Simulation summary

Q: What does r²SCAN give for an interstitial cobalt atom (Co_i) in c-boron monoarsenide (q = +1, 2 unpaired spins)?
A: The shortest Co–B distance around Co (×4) is 2.13 angstrom, the force constant k of the Co–B stretch (4 nearest B atoms) is 3.3 eV/Å², the shortest Co–As distance around Co (×6) is 2.48 angstrom and the force constant k of the Co–As stretch (6 nearest As atoms) is 4.2 eV/Å².